DFT results

NiRhBi2 (P-3m1), (10-11) surface, no spin | r²SCAN | work function: 4.25 eV
tetragonal KNi5TlS2 (P4/mmm, no. 123), (001) surface plane, nonmagnetic calculation | GGA-PBE | work function: 1.41 eV
orthorhombic Sr2Pt2In (Immm, no. 71), (112) surface plane | GGA-PBE | work function: 3.04 eV
orthorhombic CaNiSi2 (Cmcm, no. 63), (110) surface plane, nonmagnetic calculation | r²SCAN | work function: 3.03 eV